Calculated properties

| Crystal | Space group | Theory | Remark | Energy of mixing from ScNiGa and ScNiSi in the Imma structure [meV/atom] |
|---|---|---|---|---|
| Sc4Ni4GaSi3 | P2/m | MS-B86bl | doubtful: it includes the strain energy of another functional's geometry | 4.690 |